Within DFT-r2SCAN, C_As at the B core of the 90° Shockley partial dislocation in BAs (boron arsenide) (F-43m) (Burgers vector 1/6⟨112⟩, line along ⟨110⟩, glide plane (111), core structure: glide set, with the double-period reconstruction, one defect per 13.5 Å of line) (remark: this method missed its lab check in Si; the clean dislocation would itself be charged; includes the potential of a charged line, which depends on the cell) is found to have a binding energy to the dislocation in charge state -1 (positive = attractive) of 0.39 eV.